{"compound": "Fe7Al3", "space_group": "R-3m", "method": "r²SCAN", "maximum local magnetic moment [μB]": 2.69, "magnetisation μ0M [T]": 1.63, "absolute spin polarisation at the Fermi level [%]": 65, "FM stabilisation energy against the most favourable competing order [meV per magnetic atom]": 24}